First-principles data

At the DFT (PBEsol) level, Zr2Ni2Sn (P4/mbm) (remark: not checked against measurements; the lattice has imaginary phonons at 295 K in one or more functionals) shows a Fermi surface area (both spin channels included) of 19.4 Å⁻², a vF (Fermi-surface average) of 4.19 ×10⁵ m/s and a Fermi-level DOS per atom of 0.535 states/(eV atom).
According to r2SCAN meta-GGA, the F interstitial in bixbyite In2O3 (charge -1, atom: F with 4 In at 2.23 to 2.44 Å and 6 O at 2.45 to 2.55 Å, part of the defect) has a net Bader charge on F in the ground state of -0.81 e.